A C atom (in C9H17HfN2O3; bonded to H, O and 2 C; one of 2 alike) of the adsorbed product of the step O-Hf(C5H5)(NMe2)2* + O3 → O-Hf(NMe2)2(C5H5O3)* (earlier: HfCp(NMe2)3 binds at O-H and loses NMe2 as HNMe2) on α-cristobalite SiO2(101) with 4.9 single silanols per nm² (coverage 0.61 per nm²) was studied in r²SCAN ΔSCF on r²SCAN+rVV10 geometries (remark: not checked against measurements; the product may have lower forms), where its carbon 1s core-electron binding energy shift (ΔCEBE) relative to C bonded to H, 2 C and Hf in tris(dimethylamino)cyclopentadienyl hafnium vapor equals 1.66 eV, its initial-state part of the C 1s shift (relative to C bonded to H, 2 C and Hf in gaseous HfCp(NMe2)3) equals 1.91 eV and its final-state (screening) part of the C 1s shift (relative to C bonded to H, 2 C and Hf in gaseous HfCp(NMe2)3) equals -0.25 eV.

Within HSE06 ΔSCF on r²SCAN+rVV10 geometries, a C atom (in C7H7O; bonded to 2 H, O and C) of reacted benzaldehyde (turned into C7H7O (with H from the slab, on Si)) on Si(100)-(2×1), with one H on each dimer atom (coverage 0.85 per nm²) (remark: not checked against measurements; other products may be lower) is found to have a core-level C 1s binding-energy shift (relative to C bonded to H, O and C in gaseous benzaldehyde) of -2.22 eV.

A C atom (bonded to H, O and C) of intact adsorbed benzaldehyde on bare (111)-oriented copper surface (areal coverage of 1.14 per square nanometer) was studied in RPBE ΔSCF on r²SCAN+rVV10 geometries (remark: not checked against measurements), where its core-level C 1s binding-energy shift (relative to C bonded to H, O and C in gaseous benzaldehyde, after adding the adsorbate-free surface's work function) equals -3.04 eV.

A C atom (in C7H9Ru; bonded to 3 H and C) of the adsorbed product of the step Ru(EtCp)2 → Ru(EtCp)* + EtCp* on Ru(0001), with a quarter layer of O in hcp hollows (2×2) (coverage 0.99 per nm²) was studied in PBEsol ΔSCF on r²SCAN+rVV10 geometries (remark: not checked against measurements; the product may have lower forms), where its core-level C 1s binding-energy shift (relative to C bonded to 3 H and C in gaseous Ru(EtCp)2, after adding the adsorbate-free surface's work function) equals -0.18 eV.

Within HSE06 ΔSCF, a C atom (bonded to 3 Si at 1.87 to 1.90 Å and 1 Al at 1.99 Å; 3.0 Å from the defect's centre; 0.8 Å into the 4H-SiC from the interface at the C face (000-1) of 4H-SiC) at a C dangling bond (backed by three Si) (charge 0; spin moment 1 μB; 1.1 Å into the 4H-SiC from the interface at the C face (000-1) of 4H-SiC) in a stack of Al2O3 on 4H-SiC(0001) (remark: atoms' shifts narrowly missed their lab check; one small model of the interface; the mean of any spin-split line) is found to have a C 1s core-level shift relative to the same atom in the defect-free structure of -0.01 eV.

A C atom (bonded to 2 H and 2 C; C-C 1.50 to 1.52 Å) of intact adsorbed Ru(EtCp)2 on bare RuAl(110) (coverage 1.00 per nm²) was studied in RPBE ΔSCF on r²SCAN+rVV10 geometries (remark: not checked against measurements; partly dissociated, with a bond stretched by over 18%; at best metastable, as a reacted form is lower), where its core-level C 1s binding-energy shift (relative to C bonded to 2 H and 2 C in gaseous Ru(EtCp)2, after adding the adsorbate-free surface's work function) equals -0.66 eV.

O-site C in sapphire (Al2O3) (charge -2, atom: C with 5 Al at 1.88 to 2.00 Å, part of the defect) was studied in PBEsol ΔSCF on r²SCAN geometries (remark: such values missed their lab check; less sure, as charge may have moved towards the hole), where its C 1s XPS chemical shift vs. C on the Al site (q = +1) equals -11.97 eV.

A C atom (bonded to 3 H and C; one of 8 alike) of intact adsorbed Ti(OiPr)4 on NH2/NH-terminated β-Si3N4(0001) with 6.0 NH2 nm⁻² and 6.0 NH nm⁻² (areal coverage of 0.67 per square nanometer) was studied in HSE06 ΔSCF on r²SCAN+rVV10 geometries (remark: not checked against measurements), where its core-level C 1s binding-energy shift (relative to C bonded to 3 H and C in gaseous Ti(OiPr)4) equals -1.25 eV.

Within RPBE ΔSCF on r²SCAN+rVV10 geometries, a C atom (in CH3OS; bonded to 3 H and S) of reacted MeSO3H (split into CH3OS (on Mo), O (on Mo) and OH (on Mo)) on bare (110)-oriented molybdenum surface (areal coverage of 0.89 per square nanometer) (remark: not checked against measurements; other products may be lower) is found to have a core-level C 1s binding-energy shift (relative to C bonded to 3 H and S in gaseous MeSO3H, after adding the adsorbate-free surface's work function) of -2.58 eV.

Within PBEsol ΔSCF on r²SCAN+rVV10 geometries, a C atom (bonded to F and 2 C, and to Ir of the surface; one of 2 alike) of intact adsorbed hexafluorobutadiene on bare (111)-oriented iridium surface (areal coverage of 0.98 per square nanometer) (remark: not checked against measurements) is found to have a core-level C 1s binding-energy shift (relative to C bonded to 2 C and F in gaseous C4F6, after adding the adsorbate-free surface's work function) of -2.94 eV.

Within PBEsol ΔSCF on r²SCAN+rVV10 geometries, a C atom (bonded to 3 H and C; one of 2 alike) of intact adsorbed ZnEt2 on bare monoclinic HfO2(-111) (coverage 0.76 per nm²) (remark: not checked against measurements) is found to have a core-level C 1s binding-energy shift (relative to C bonded to 3 H and C in gaseous ZnEt2) of -0.64 eV.

A C atom (in CH3Zn; bonded to 3 H and Zn) of reacted ZnMe2 (split into CH3Zn (on Co) and CH3 (on Si)) on uncovered (111) face of CoSi2 with a terminal silicon–cobalt–silicon trilayer (areal coverage of 0.91 per square nanometer) was studied in PBEsol ΔSCF on r²SCAN+rVV10 geometries (remark: not checked against measurements; other products may be lower), where its core-level C 1s binding-energy shift (relative to C bonded to 3 H and Zn in gaseous ZnMe2, after adding the adsorbate-free surface's work function) equals -1.38 eV.

Within PBEsol ΔSCF on r²SCAN+rVV10 geometries, a C atom (in C4H8O; bonded to 2 H and 2 C; one of 2 alike) of reacted butanal (turned into C4H9O2 (with OH from the slab, on Ti)) on fully oxygen-covered TiN(111), with the O adatoms extending the N sublattice and a third of them carrying H (areal coverage of 1.08 per square nanometer) (remark: not checked against measurements; an idealized termination; other products may be lower; the hole is probably overscreened in this small cell) is found to have a core-level C 1s binding-energy shift (relative to C bonded to 2 H and 2 C in gaseous butanal, 1.52 and 1.52 Å from its heavy neighbours, after adding the adsorbate-free surface's work function) of -2.33 eV.

A C atom (bonded to 3 H and Al; C-Al 1.97 Å) of intact adsorbed AlMe2Cl on amorphous InGaZnO4 with 6.9 OH per nm² (coverage 0.86 per nm²) was studied in r²SCAN ΔSCF on r²SCAN+rVV10 geometries (remark: not checked against measurements; one small patch, and a learned potential made the glass; the surface is metastable, as it has a lower form; a bond of the surface opens), where its ΔBE(C 1s) vs. C bonded to 3 H and Al in AlMe2Cl(g) equals -1.57 eV, its initial-state part of the C 1s shift (relative to C bonded to 3 H and Al in gaseous AlMe2Cl) equals -0.44 eV and its final-state (screening) part of the C 1s shift (relative to C bonded to 3 H and Al in gaseous AlMe2Cl) equals -1.13 eV.

Within r²SCAN ΔSCF, a defect pair of As-site C and As-site C in CuAu-type In0.5Ga0.5As (In and Ga in alternate (001) planes (the real alloy is mostly random), charge +2, atom: C with 1 C at 1.26 Å and 1 Ga at 2.09 Å, part of the defect) (remark: such values missed their lab check; one k-point can split like atoms by about 0.3 eV) is found to have a C 1s XPS chemical shift vs. C on the As site (q = -1) of 1.61 eV, an initial-state component of the C 1s XPS chemical shift, referenced to carbon substituting for arsenic in the -1 charge state of 0.80 eV and a final-state relaxation contribution to the C 1s BE shift (reference: C on the As sublattice at charge -1) of 0.81 eV.

A C atom (in C6H16HfN2; bonded to 3 H and C; one of 2 alike) of the adsorbed product of the step O-H* + O-Hf(NEtMe)3* → (O)2Hf(NEtMe)2* + HNEtMe (earlier: Hf(NEtMe)4 binds at O-H and loses NEtMe as HNEtMe) on hydroxyl-terminated hexagonal La2O3(0001) with a surface OH density of 10.0 nm⁻² (areal coverage of 0.83 per square nanometer) was studied in PBEsol ΔSCF on r²SCAN+rVV10 geometries (remark: not checked against measurements; one of several forms of this termination; the surface is metastable, as it has a lower form; the product may have lower forms; a little less sure, as it converged slowly), where its shift in C 1s binding energy from that of C bonded to 3 H and another C in tetrakis(ethylmethylamino)hafnium vapour equals -1.58 eV.

A C atom (bonded to 3 H and C) of intact adsorbed acetic acid on clean C54 TiSi2(001) surface (areal coverage of 0.64 per square nanometer) was studied in r²SCAN ΔSCF on r²SCAN+rVV10 geometries (remark: not checked against measurements; the thin slab distorts; the surface is metastable, as it has a lower form), where its C 1s CLS (reference: C bonded to 3 H and C in AcOH gas, adsorbate-free surface WF added) equals -2.28 eV, its initial-state term of ΔEB(C 1s) relative to C bonded to 3 H and C in gaseous AcOH (adsorbate-free work function φ added to the surface EB) equals 0.01 eV and its final-state term of the C 1s CLS (ref. C bound to 3 H and C in AcOH gas, adsorbate-free surface WF added) equals -2.29 eV.

Within PBEsol ΔSCF on r²SCAN+rVV10 geometries, a C atom (in C3H9Si; bonded to 3 H and Si; one of 3 alike) of the adsorbed product of the step Ge-H* + SiMe3(NMe2) → Ge-SiMe3* + HNMe2 on H/Ge(100)-(2×1) (1 ML, one H per dimer atom) (areal coverage of 0.78 per square nanometer) (remark: not checked against measurements; the product may have lower forms) is found to have a ΔBE(C 1s) vs. C bonded to 3 H and 1 Si in Me3SiNMe2(g) of -0.94 eV.

Within PBEsol ΔSCF on r²SCAN+rVV10 geometries, a C atom (bonded to 3 C) of intact adsorbed Pt(MeCp)Me3 on clean NiSi(010) (Pnma setting, b the shortest axis) (areal coverage of 0.89 per square nanometer) (remark: not checked against measurements; the thin slab distorts; the surface is metastable, as it has a lower form; partly dissociated, with a bond stretched by over 18%; at best metastable, as a reacted form is lower) is found to have a core-level C 1s binding-energy shift (relative to C bonded to 3 C and Pt in gaseous Pt(MeCp)Me3, after adding the adsorbate-free surface's work function) of -1.45 eV.

Within HSE06 ΔSCF on r²SCAN geometries, substitutional S in C [Fd-3m] (charge +2, atom: C with 3 C at 1.54 Å and 1 S at 1.70 Å, 1.7 Å from the defect) (remark: such values missed their lab check) is found to have a ΔEB(C 1s) relative to the perfect crystal of 2.93 eV.

Within r²SCAN ΔSCF on r²SCAN+rVV10 geometries, a C atom (in C2H6N; bonded to 3 H and N; one of 2 alike) of reacted SiMe3(NMe2) (split into C3H9Si (on N) and C2H6N (on Ta)) on bare cubic TaN(100), distorted (coverage 0.65 per nm²) (remark: not checked against measurements; the thin slab distorts; the surface is metastable, as it has a lower form; the slab is probably too thin, so it may be 0.4 eV off; other products may be lower) is found to have a C 1s binding energy plus the adsorbate-free surface's work function, minus the 1s binding energy of C bonded to 3 H and one N in gas-phase Me3SiNMe2 of -1.89 eV, a ΔBE_initial(C 1s) vs. C bonded to 3 H and N in Me3SiNMe2(g), with Φ of the adsorbate-free surface added of 0.36 eV and a C 1s final-state shift relative to C bonded to 3 H and N in gas-phase DMATMS (vacuum-referenced by adding the adsorbate-free surface's work function) of -2.25 eV.